First-principles data

According to r2SCAN+rVV10, Cs2SrPa2S7 (space group I4/mmm) has an energy separation between the two highest valence bands of 0.00 eV.
At the r2SCAN+rVV10 level, ordered Sr0.375Ca0.625Te (space group R-3m) shows an energy separation between the two highest valence bands of 0.00 eV.
According to r2SCAN+rVV10, Sr5GeSb2 (space group Pnma) has an energy separation between the two highest valence bands of 0.00 eV.
At the r2SCAN+rVV10 level, CsEr3Se5 (space group Pnma) shows an energy separation between the two highest valence bands of 0.00 eV.
According to r2SCAN+rVV10, C8H14N4S (space group P-1) has an energy separation between the two highest valence bands of 0.00 eV.
According to r2SCAN+rVV10, Na3Dy2TmTe6 (space group C2/m) has an energy separation between the two highest valence bands of 0.00 eV.
According to r2SCAN+rVV10, C22H42 (space group P-1) has an energy separation between the two highest valence bands of 0.31 eV.
According to r2SCAN+rVV10, LiCa2LaSe4 (space group P2/m) has an energy separation between the two highest valence bands of 0.01 eV.
At the r2SCAN+rVV10 level, Sr2MgSb2 (space group Cmc2_1) shows an energy separation between the two highest valence bands of 0.00 eV.
According to r2SCAN, magnesium germanium diarsenide (space group I-42d) has an energy separation between the two highest valence bands of 0.14 eV.
At the r2SCAN+rVV10 level, ZrSnCl6 (space group P-31c) shows an energy separation between the two highest valence bands of 0.00 eV.
According to r2SCAN+rVV10, magnesium selenide (space group Pmmn) has an energy separation between the two highest valence bands of 0.00 eV.